Simulation summary

1. ZnBe4Te5 [R3m, rhombohedral], temperature: 300: Boltzmann equation in the hybrid HSE06 average κ_L at room temperature (HSE06, BTE) 26.83 W/mK, lattice thermal conductivity along the least conductive direction at room temperature (BTE, HSE06) 15.43 W/mK, highest-to-lowest directional ratio of lattice thermal conductivity κ_l at room temperature obtained by solving the BTE with HSE06 2.11, average phonon broadening relative to mode frequency at room temperature from the BTE with the HSE06 hybrid functional 0.41 %, fractional contribution of the wave-like channel to κ_ph at room temperature (BTE, HSE06 force constants) 0.39 %
2. GeTe [R-3m, rhombohedral], (0001)-oriented surface: r2SCAN+rVV10 specific surface energy 0.14 J m⁻²
3. BaAu2O4 [I41/a]: r2SCANh magnetic moment per atom 0.00 Bohr magnetons per atom
4. BaN4 [P4_2/mnm, tetragonal]: DFT-r2SCAN cell volume per atom 19.1 Å³/atom
5. Cu2ZnTiTe4 [P31], temperature: 900, bands: hse06, carriers: holes, doping: 19: perturbation theory (r2SCAN) ε_∞ (AMSET input) 8.4
6. (NO2)B2F7 [C2/c]: BSE on r2SCAN X-ray linear dichroism (XLD) at the oxygen K edge 11.63 Mb, redshift of the first oxygen K-edge peak from the conduction band onset by the Bethe-Salpeter equation 8.7 eV
7. Ni3IrZn4 [P4/mmm]: DFT-r2SCAN rigidity modulus 61 GPa, Young's modulus 166 GPa
8. Au2Zn3 [Cmcm, orthorhombic], (021)-oriented surface: r2SCAN+rVV10 specific surface energy 1.16 J m⁻²
9. YSiBr5 [P21/m]: DFT-HSE06 theoretical minimum direct energy gap 2.55 eV, theoretical E_g^SOC 2.54 eV
10. BaMg3GeN4 [Cm, monoclinic], (010)-oriented surface: DFT-r2SCAN ionization potential (IP) 3.72 eV
11. TlAlSe2 [I4/mcm]: r2SCAN+rVV10 ΔH_f -0.88 eV/atom
12. C11H9BN2F4 [P1, triclinic]: r2SCAN+rVV10 ΔH_f -0.28 eV/atom
13. HfTaB2 [Amm2, orthorhombic], spin-orbit: if heavy: Ziman's formula (on r2SCAN's electron-phonon coupling, with PBEsol's spin-orbit correction) d ln ρ_e-ph/dT at room temperature (r2SCAN, SOC-corrected where applicable) 0.448 % per K
14. LaPt2O4 [I4_1/a, tetragonal]: DFT-r2SCAN lowest principal plasma energy 0.60 eV, principal plasma energy ratio ħω_p,mid/ħω_p,max 1, fraction of incident solar radiation absorbed by a flat surface 63 %, visible light transmittance of a film 10 nm thick 91 %, plasmonic quality factor −ε_1/ε_2 at 633 nm 0.00, reflectance at 633 nm 11 %
15. Re2Os [R3m, rhombohedral]: vdW-DF-cx magnetic moment per atom 0.00 Bohr magnetons per atom
16. Sr6Ca2YO9 [P-31m]: r2SCAN+rVV10 ΔH_f -3.09 eV/atom
17. Al7O3(PO4)5 [C2, monoclinic]: DFT-r2SCAN Young's modulus 84 GPa
18. TlGaO3 [P6_3/mmc, hexagonal]: DFT-HSE06 theoretical electronic band gap 1.73 eV
19. KAlSnSb2 [P3m1, trigonal]: r2SCAN+rVV10 theoretical electronic band gap 0.82 eV
20. LaTe3 [Cmcm]: r2SCAN+rVV10 cell volume per atom 32.5 Å³/atom
21. Cs2CdSn [P4_2/m, tetragonal]: DFT-HSE06 theoretical electronic band gap 1.06 eV
22. ZnBeTe2 [Pna2_1, orthorhombic], (320)-oriented surface: DFT-r2SCAN specific surface energy 0.32 J m⁻²
23. Cs4Mg3Cl2F8 [Cmce, orthorhombic]: DFT-r2SCAN ΔH_f -3.22 eV/atom
24. HgCdAsBr [Pmc2_1, orthorhombic]: r2SCAN+rVV10 electron effective mass 0.23 m₀